[HSE06 + Boltzmann transport with a constant relaxation time] rhombohedral GaCu2Sr (space group R-3m), r2SCAN lattice parameters and atomic positions (remark: the same calculation in r2SCAN missed its lab check on Hall coefficients for a constant mean free path; the mean Hall coefficient's sign depends on the scattering that is assumed; so anisotropic that a polycrystal's value can lie far from the mean): ordinary R_H (B ∥ a, B → 0, 295 K) = -1.54 ×10⁻¹⁰ m³/C, 295 K low-field ordinary Hall coefficient (B along c, electrons negative, holes positive) = 1.20 ×10⁻¹⁰ m³/C, low-field ordinary Hall constant at 295 K, averaged over field directions (positive if hole-like) = -0.625 ×10⁻¹⁰ m³/C
[B2GP-PLYP-D3(BJ)//ωB97X-D3(BJ)] dissociative electron capture by gaseous CHF=CF to yield CHFC and F⁻, parent molecule: 1,2-difluorovinyl radical (remark: not checked against measurements): thermodynamic energy threshold E_thr at 0 K = 1.01 eV